Simulation summary

crystal; case; method; remark; impurity segregation energy from substitutional solution in bulk copper, energetically most favourable site (negative if bound) [eV]
Ge at the Σ5 symmetric tilt grain boundary on the (310) plane with [001] tilt axis in fcc Cu; solute coverage of one atom per 0.81 nm²; DFT-PBEsol; the same calculation in r2SCAN missed its lab check; -0.38